First-principles data

Si-site P at the (113) twin boundary in the C54 phase of TiSi₂, one solute atom per 0.72 nm², with a the shortest axis and c the longest / GGA-PBEsol (remark: not checked against measurements; the fracture surfaces are metastable) / Rice-Wang change in work of separation per solute atom, solute left in its as-cleaved position (negative if embrittling): -0.36 eV
Co at the Σ13 (320)[001] symmetric tilt grain boundary in fcc Cu, one solute atom per 0.69 nm² / GGA-PBEsol (remark: only its sign in r2SCAN was checked against measurements) / Rice-Wang change in work of separation per solute atom, solute left in its as-cleaved position (negative if embrittling): 0.39 eV
C solute at the (112̄2)[11̄00] symmetrical tilt grain boundary in hcp Ru, one solute atom per 0.95 nm² / GGA-PBEsol (remark: only its sign in r2SCAN was checked against measurements) / solute-induced change in the work of separation per solute atom in the Rice-Wang model, lowest-energy site on either fracture surface (negative = embrittling): -0.77 eV
O segregant at the Σ11 (113)[11̄0] STGB in fcc Ir, one solute atom per 0.86 nm² / RPBE (remark: only its sign in r2SCAN was checked against measurements) / Rice-Wang change in work of separation per solute atom, solute left in its as-cleaved position (negative if embrittling): -2.36 eV
Fe segregant at the coincidence interface between Cu(111) and β-Si₃N₄(0001), one solute atom per 0.50 nm², matched at 9:1 surface cells, rotated by 0°, Si3N4 strained by -0.3% and -0.3% / GGA-PBEsol (remark: the same calculation in r2SCAN missed its lab check; an idealized interface, with no sites tried inside the Si3N4; the conductor would break within itself first; the fracture surfaces are metastable; includes a transfer of charge that parted faces wouldn't have) / free-surface minus interface segregation energy per solute atom (Rice-Wang, negative = embrittling), with the solute on the Si₃N₄ fracture surface: 0.13 eV
N at the Σ9 (221)[1-10] symmetric tilt grain boundary in fcc Rh, one solute atom per 0.87 nm² / GGA-PBEsol (remark: only its sign in r2SCAN was checked against measurements) / Rice-Wang change in work of separation per solute atom, solute left in its as-cleaved position (negative if embrittling): -1.03 eV
F at the Σ13 (431)[-111] symmetric tilt grain boundary in bcc Mo, one solute atom per 1.01 nm² / RPBE (remark: only its sign in r2SCAN was checked against measurements) / Rice-Wang change in work of separation per solute atom, solute left in its as-cleaved position (negative if embrittling): -3.06 eV
Si on a Ni site at the Σ7 (321)[1̄11] symmetric tilt grain boundary of CsCl-structured NiAl, one solute atom per 0.92 nm² / RPBE (remark: not checked against measurements) / solute-induced change in the work of separation per solute atom in the Rice-Wang model, lowest-energy site on either fracture surface (negative = embrittling): -0.41 eV
boron interstitial at the Σ5 (310)[001] symmetric tilt GB in RhAl (CsCl structure type), one solute atom per 0.84 nm² / GGA-PBEsol (remark: not checked against measurements) / solute-induced change in the work of separation per solute atom in the Rice-Wang model, lowest-energy site on either fracture surface (negative = embrittling): -0.11 eV
Si substituting for Al at the coincidence interface of NiAl(110) with Ta-terminated WC-type TaN(0001), one solute atom per 1.51 nm², matched at 13:20 surface cells, rotated by 16.1°, TaN strained by 1.5% and -0.6% / GGA-PBEsol (remark: the same calculation in r2SCAN missed its lab check; an idealized interface, with no sites tried inside the TaN; the conductor would break within itself first) / free-surface minus interface segregation energy per solute atom (Rice-Wang, negative = embrittling), with the solute on the TaN fracture surface: 2.65 eV
H at the coincidence interface between Ir(111) and bilayer graphene, one solute atom per 0.83 nm², matched at 13:16 surface cells, rotated by 13.9°, graphene strained by -0.5% and -0.5% / RPBE+D4 (remark: the same calculation in r2SCAN missed its lab check; an idealized interface, with no sites tried inside the graphene) / Rice-Wang work-of-separation change ΔW_sep per segregated atom ending up on the exposed graphene (positive if strengthening): 1.94 eV
F at the coincidence interface of Mo(110) with N-terminated wurtzite AlN(000-1), one solute atom per 0.84 nm², matched at 6:5 surface cells, rotated by 19.5°, AlN strained by 1.4% and -0.6% / r2SCAN meta-GGA (remark: this method missed its lab check; an idealized interface, with no sites tried inside the AlN; a lower, rearranged form isn't counted; a lower, rearranged form on a fracture surface isn't counted; includes a transfer of charge that parted faces wouldn't have) / free-surface minus interface segregation energy per solute atom (Rice-Wang, negative = embrittling), with the solute on the AlN fracture surface: -0.27 eV / change in Griffith work of interfacial separation due to the solute, per unit area, solute on the AlN free surface after cleavage: -0.05 J/m²
Mg segregant at the Ti-terminated Mo(110)/TiN(111) coincidence interface, one solute atom per 0.98 nm², matched at 14:13 surface cells, rotated by 0.8°, TiN strained by 0.2% and -2.7% / r2SCAN meta-GGA (remark: this method missed its lab check; an idealized interface, with no sites tried inside the TiN) / free-surface minus interface segregation energy per solute atom (Rice-Wang, negative = embrittling), with the solute on the TiN fracture surface: -1.03 eV / change in Griffith work of interfacial separation due to the solute, per unit area, solute on the TiN free surface after cleavage: -0.17 J/m²
Cl substituting for Ni at the coincidence interface of NiAl(110) with two sheets of graphene, one solute atom per 1.04 nm², matched at 9:20 surface cells, rotated by 30°, graphene strained by 0.8% and -1.2% / rev-vdW-DF2 (remark: the same calculation in r2SCAN missed its lab check; an idealized interface, with no sites tried inside the graphene) / free-surface minus interface segregation energy per solute atom (Rice-Wang, negative = embrittling), with the solute on the NiAl fracture surface: -0.54 eV
interstitial F at the coincidence interface of B20 CoSi(001) with N-terminated TiN(111), one solute atom per 1.15 nm², matched at 6:15 surface cells, rotated by 0°, TiN strained by 1.5% and -2.4% / RPBE (remark: the same calculation in r2SCAN missed its lab check; an idealized interface, with no sites tried inside the TiN; the host has moments that may be an artifact; the interface was relaxed in a higher electronic state) / free-surface minus interface segregation energy per solute atom (Rice-Wang, negative = embrittling), with the solute on the TiN fracture surface: -3.52 eV
S substituting for Si at the coincidence interface of Si-terminated CoSi2(111) with bcc Ta(110), one solute atom per 1.22 nm², matched at 5:8 surface cells, rotated by 24.7°, Ta strained by 0.5% and -1.5% / RPBE (remark: the same calculation in r2SCAN missed its lab check; an idealized interface, with no sites tried inside the Ta; the conductor would break within itself first) / change in ideal work of separation per segregant atom, Rice-Wang thermodynamic model, segregant on the Ta fracture surface (negative if embrittling): -2.32 eV